We ran LDA on In2Mg [I4/mmm] and found that its electronic density of states near the Fermi level (within about 0.4 eV) is 0.424 states/eV per atom.
When Ga3In3Sr2Zn2 [C2] is calculated with r2SCAN, the ΔE_f is -0.41 eV/atom.
We ran HSE06 on Mg3Pd2PtY3(10-10) surface [P-62m] (19.0 Å film) and found that its WF is 3.08 eV.
We ran r2SCAN+D3(BJ) on Al3As3InP(11-20) surface [P3m1] (10.1 Å film) and found that its electron affinity is 3.80 eV.
We ran SevenNet-0 (machine-learned potential) on the Sc_Nb defect in HfMo3Nb2 [P4/mmm] (1 in 8) and found that its substitution energy is 0.25 eV.
When the neutral Vac_Cl defect in vanadium trichloride (VCl3) [P-31m] (24-atom cell) is calculated with rVV10, the electronic density of states near the Fermi level (within about 0.4 eV) is 0.610 states/eV per atom, the spin polarisation in the vicinity of the Fermi level is 99.58 %, the total magnetization of the cell is 13 Bohr magnetons and the largest local spin magnetic moment μ_spin is 1.907 Bohr magnetons.
When Ag3CsSe2(100) surface [C2/m] (22.8 Å film) is calculated with HSE06, the valence band maximum below the vacuum level is 4.21 eV.
We ran WC on SrCuRhSb2 [P4/nmm] and found that its ΔE_f is -0.57 eV/atom.
We ran PET-OMat-S (machine-learned potential) on the neutral V_H defect in H6K2O6Sn [R-3] (60-atom cell, from the pure elements) and found that its E_f is 2.66 eV.
When GaIn2N4Sc [Cm] is calculated with r2SCAN, the shortest interatomic distance d_min is 2.152 Å.
When the Ge_Sb defect in RuSb3Zr5 [P63/mcm] (1 in 12) is calculated with rev-vdW-DF2, the electronic density of states near the Fermi level (within about 0.4 eV) is 0.704 states/eV per atom.
We ran r2SCAN+rVV10 on ferrous selenate (FeSeO4) [Pmn21] (remark: not the ground state) and found that its largest local spin magnetic moment μ_spin is 3.567 Bohr magnetons.